Computed values

Within SevenNet-l3i5 (machine-learned potential), the barium lead tin oxide BaPbSn₂O₆ (P4/mmm) (-1% uniaxial strain parallel to [110]) is found to have an E(ε) − E(0) of 0.959 meV/atom and a stress along the uniaxial loading direction (positive for tension) of -2.141 GPa.
An isolated sheet of nickelous bromide (NiBr₂) (uniaxial strain of +2% in the sheet plane, transverse to the shortest primitive vector, no Poisson relaxation) was studied in PET-OMat-S (machine-learned potential), where its E(ε) − E(0) equals 2.320 meV/atom and its σ_2D (uniaxial, tensile positive) equals 0.924 N/m.
Fe₂CoNi intermetallic (P2/m) (under biaxial strain of -0.8% in the (100) plane) was studied in EAM (force field), where its E(ε) − E(0) equals 1.568 meV/atom and its average in-plane normal stress (+ tensile, − compressive) equals -2.799 GPa.
Within rigid-ion Morse (force field), rutile germanium(IV) oxide (P4₂/mnm) (under biaxial strain of +1% in the (001) plane) is found to have an E(ε) − E(0) of 2.828 meV/atom and an average in-plane normal stress (+ tensile, − compressive) of 4.701 GPa.
SiGe (P63/mmc) (+1.2% uniaxial strain along [11-20]) was studied in PBEsol, where its E(ε) − E(0) equals 1.338 meV/atom and its stress along the uniaxial loading direction (positive for tension) equals 1.691 GPa.
ordered Sn₀.₇₅Ge₀.₂₅O₂ (I4̄2m) (under biaxial strain of -2.4% in the (001) plane) was studied in PET-MAD-S 1.6 (machine-learned potential), where its E(ε) − E(0) equals 18.33 meV/atom and its average in-plane normal stress (+ tensile, − compressive) equals -11.34 GPa.
Within GFN1-xTB (tight binding), ordered Hf₀.₂₅Zr₀.₇₅S₀.₅Se₁.₅ (Pm) (uniaxially strained by +3% along [010], zero transverse strain) (remark: doubtful: it relaxed to a cell whose proportions differ from the given one's by over 8%) is found to have an E(ε) − E(0) of 5.663 meV/atom and a stress along the uniaxial loading direction (positive for tension) of 2.482 GPa.
ordered Ge₁.₅Si₁.₅N₄ (C2) (uniaxially strained by +1% along [100], zero transverse strain) was studied in PET-MAD-S 1.6 (machine-learned potential), where its E(ε) − E(0) equals 1.473 meV/atom and its stress along the uniaxial loading direction (positive for tension) equals 4.547 GPa.
Within PBEsol, YCuOS (Pmm2) ((001) in-plane biaxial strain of +2.4%, no out-of-plane cell relaxation) is found to have an E(ε) − E(0) of 14.49 meV/atom.
Within PBEsol, α-quartz silicon(IV) oxide (P3₁21) (under biaxial strain of +1.5% in the (0001) plane) is found to have an E(ε) − E(0) of 0.798 meV/atom and an average in-plane normal stress (+ tensile, − compressive) of 1.046 GPa.
Within MACE-MPA-0 (machine-learned potential), dolomite-type Mg₀.₅Cd₀.₅CO₃ (under +3.6% shear between [11̄00] and [0001]) is found to have an E(ε) − E(0) of 1.622 meV/atom and a shearing stress (τ) of 1.343 GPa.
ordered TiSi₀.₅Ge₀.₅ (P2₁/m) (under biaxial strain of +1% in the (001) plane) was studied in PET-OMat-S (machine-learned potential), where its E(ε) − E(0) equals 2.177 meV/atom and its average in-plane normal stress (+ tensile, − compressive) equals 2.233 GPa.
Within SevenNet-0 (machine-learned potential), ordered NiGe₀.₅Si₀.₅ (P2₁/m) ((001) in-plane biaxial strain of +2%, no out-of-plane cell relaxation) is found to have an E(ε) − E(0) of 10.45 meV/atom and an average in-plane normal stress (+ tensile, − compressive) of 6.170 GPa.
ordered Hf₀.₆Zr₀.₄N (R3̄m) (-1.5% uniaxial strain parallel to [010]) was studied in PET-OMat-S (machine-learned potential), where its E(ε) − E(0) equals 2.534 meV/atom and its stress along the uniaxial loading direction (positive for tension) equals -4.664 GPa.
Within GFN1-xTB (tight binding), an isolated sheet of moly disulfide (MoS₂) (+2% in-plane biaxial strain) is found to have an E(ε) − E(0) of 8.530 meV/atom and an average in-plane stress σ_2D (+ tensile, − compressive) of 1.897 N/m.
Within GFN1-xTB (tight binding), ordered AlP₀.₅As₀.₅ (P4̄m2) (under +4.5% shear between [100] and [001]) is found to have an E(ε) − E(0) of 5.891 meV/atom and a shearing stress (τ) of 1.952 GPa.
SnGeSiN₄ (Pm) (under +1.8% shear between [010] and [001]) was studied in PBE, where its E(ε) − E(0) equals 0.627 meV/atom and its shearing stress (τ) equals 0.839 GPa.
Within PET-OMat-S (machine-learned potential), TaCd₃ intermetallic (Pm3̄m) ((001) in-plane biaxial strain of +1%, no out-of-plane cell relaxation) is found to have an E(ε) − E(0) of 2.667 meV/atom and an average in-plane normal stress (+ tensile, − compressive) of 2.054 GPa.
ordered In₀.₈Ga₀.₂P (Imm2) (-2.4% uniaxial strain parallel to [001]) was studied in MACE-MPA-0 (machine-learned potential), where its E(ε) − E(0) equals 2.457 meV/atom and its stress along the uniaxial loading direction (positive for tension) equals -1.290 GPa.
Within MACE-MPA-0 (machine-learned potential), the indium aluminum oxide InAlO₃ (R32) ((112̄0) in-plane biaxial strain of +1.6%, no out-of-plane cell relaxation) is found to have an E(ε) − E(0) of 6.703 meV/atom and an average in-plane normal stress (+ tensile, − compressive) of 6.056 GPa.
Within r2SCAN, Na₄TiP₂O₉ (Cmme) (under +4.5% shear between [010] and [100]) is found to have an E(ε) − E(0) of 1.009 meV/atom and a shearing stress (τ) of 0.855 GPa.
Within PBE, anhydrous calcium sulfate (CaSO₄) (F4̄3m) (-2% uniaxial strain parallel to [111]) is found to have an E(ε) − E(0) of 0.835 meV/atom and a stress along the uniaxial loading direction (positive for tension) of -0.455 GPa.
Within CHGNet 0.3.0+D3(BJ) (machine-learned potential), ordered Ga₀.₅Al₀.₅Sb (R3m) (under +2.25% shear between [11̄00] and [112̄0]) is found to have an E(ε) − E(0) of 0.254 meV/atom and a shearing stress (τ) of 0.112 GPa.
ZrSnGeSi₃N₈ (R3m) (-1.2% uniaxial strain parallel to [0001]) was studied in PET-OMAD-S (machine-learned potential), where its E(ε) − E(0) equals 1.822 meV/atom and its stress along the uniaxial loading direction (positive for tension) equals -4.742 GPa.
cubic gallium monoarsenide (-1.5% uniaxial strain parallel to [111]) was studied in PBE, where its E(ε) − E(0) equals 2.124 meV/atom and its stress along the uniaxial loading direction (positive for tension) equals -1.808 GPa.
Within LDA, WCrGe2Si2 (Amm2) (-2% biaxial strain in the (100) plane) is found to have an E(ε) − E(0) of 17.60 meV/atom and an average in-plane normal stress (+ tensile, − compressive) of -11.38 GPa.
Within PBE+D3, GaAl₂PAs₂ (I4̄m2) (under biaxial strain of +3% in the (001) plane) is found to have an E(ε) − E(0) of 13.75 meV/atom and an average in-plane normal stress (+ tensile, − compressive) of 3.156 GPa.
Within PBEsol, cubic BaTiO3 (Pm-3m) (+3.6% shear strain between [001] and [110]) is found to have an E(ε) − E(0) of 6.318 meV/atom and a shearing stress (τ) of 4.540 GPa.
Within EAM (force field), C15b ZrNi₅ (under biaxial strain of -1.6% in the (111) plane) is found to have an E(ε) − E(0) of 5.336 meV/atom and an average in-plane normal stress (+ tensile, − compressive) of -4.569 GPa.
ScPb2TaO6 (Pmm2) (-1% uniaxial strain along [001]) was studied in MACE-MPA-0 (machine-learned potential), where its E(ε) − E(0) equals 0.348 meV/atom and its stress along the uniaxial loading direction (positive for tension) equals -0.825 GPa.
titanium(III) oxide chloride (TiOCl) (Pmmn) ((001) in-plane biaxial strain of +3%, no out-of-plane cell relaxation) was studied in LDA (remark: doubtful), where its E(ε) − E(0) equals 18.00 meV/atom.
Within PET-MAD-S 1.6 (machine-learned potential), ZrS (P4/nmm) (+1% biaxial strain in the (100) plane) is found to have an E(ε) − E(0) of 1.853 meV/atom and an average in-plane normal stress (+ tensile, − compressive) of 1.371 GPa.